Computed values

At the r²SCAN+rVV10 level, WF6 adsorbed on a full inhibitor layer of acetic acid (bound by AcOH → C2H3O2* + ½ H2; 5.6 per nm²) on bare (100) face of TiN (1.78 nm² cell) (remark: its electronic state is in doubt; the adsorbed precursor is ionized, so this holds only at about one per cell) shows a closest F···H contact, F of the molecule to H of an inhibitor of 2.43 Å, a height of the precursor's W relative to the undisturbed layer's topmost non-H atom of 2.5 Å and a total Bader charge of the adsorbed molecule of -0.62 e.
At the r²SCAN+rVV10 level, MoF6 adsorbed on a full inhibitor layer of butylphosphonic acid (bound by BuPO3H2 + OH* → PC4H10O3* + H2O; 5.4 per nm²), less one molecule per cell, on a-Al₂O₃ (7.2 OH/nm²) (1.11 nm² cell) (remark: one patch of a glass that a learned potential made; the reference layer relaxed to a lower form; the slab has a lower form) shows a closest F···H contact, F of the molecule to H of an inhibitor of 2.23 Å, a height of the precursor's Mo relative to the undisturbed layer's topmost non-H atom of -2.2 Å and a total Bader charge of the adsorbed molecule of -0.08 e.